DFT results

Crystal; Space group; Case; Method; Remark; Result
Ga8Ru3Y3; C2/m; substitutional Cu impurity at the Ru site (Cu_Ru) (4-fold site), 1 of 6 replaced; DFT (PBEsol); -; N(E) within ~0.4 eV of E_F 0.514 states/eV per atom
Ag3Al5; P4mm; -; HISS; -; N(E) within ~0.4 eV of E_F 0.249 states/eV per atom
GaBa6Sb2; P-62m; -; hybrid DFT (HSE06); -; N(E) within ~0.4 eV of E_F 0.794 states/eV per atom
NbLiO2; P63/mmc; substitutional Co impurity at the Li site (Co_Li), 1 of 8 replaced; hybrid DFT (HSE06); -; "calculated maximum bandgap in the neighbourhood of the Fermi energy 1.886 eV; calculated HOMO-LUMO energy gap ΔE_HL 1.886 eV; total spin magnetic moment of the cell 2 Bohr magnetons; maximum site-projected spin moment 1.926 Bohr magnetons"
In8Te2Se3S3; Cm; freestanding sheet, 1L nanosheet; r2SCAN+D3(BJ); doubtful; VBM depth below vacuum 5.71 eV
(101) Cu4Ta5Ge4 surface; I4/m; 10.3 Å thick film; DFT (r2SCAN); -; electron work function 4.26 eV
Pt3PdTe7Se; P1; -; DFT-LDA; doubtful: it includes the strain energy of another functional's geometry; ΔH_mix relative to PdPt3Se8 (R-3) and PdPt3Te8 (R-3) 7.918 meV/atom
(101) Cu4Ni2Y surface; I4/mmm; 11.3 Å thick film; DFT (PBEsol); -; electron work function 4.70 eV
InPd2Zr2Sb; I-42d; -; hybrid DFT (HSE06); -; mean atomic volume 21.2 Å³/atom
CaMg2AsBi; P3m1; substitutional Sn impurity at the Bi site (Sn_Bi), 1 of 9 replaced; DFT-LDA; -; "calculated maximum bandgap in the neighbourhood of the Fermi energy 0.346 eV; calculated HOMO-LUMO energy gap ΔE_HL 0.000 eV"
Cu2HfS3; C2/m; (110) surface, 7.2 Å film; DFT (r2SCAN); -; electron affinity (EA) 4.16 eV
Sr2Pt3Zn6; P-62m; (10-10) surface, 13.3 Å film; hybrid DFT (HSE06); -; electron work function 3.18 eV
(11-20) CaSrSi4 surface; P-3m1; 7.8 Å thick film; PET-OMat-S (machine-learned potential); -; specific surface energy 0.70 J m⁻²
HfNi2As2; P-3m1; neutral Hf-on-Ni antisite, 30-atom cell; hybrid DFT (HSE06); -; N(E) within ~0.4 eV of E_F 0.308 states/eV per atom
Ti4Ru2NiPtBi4; I-4; -; hybrid DFT (HSE06); -; ΔH_mix relative to Ti2RuNiBi2 (I-42d) and Ti2RuPtBi2 (I-42d) -0.173 meV/atom
CuNiCaSi2; I-4m2; neutral missing Ca atom (v_Ca), 25-atom cell, μ_i = μ_i(pure element); DFT (PBEsol); -; energy of formation 3.79 eV